NaCaSbO4 (Pbcn) was studied in r2SCAN, where its shear modulus G equals 37 GPa and its modulus of elasticity equals 99 GPa.
CaGd5Y2N8 (110) (I4/mmm) was studied in r2SCAN, where its surface energy per unit area equals 1.00 J/m².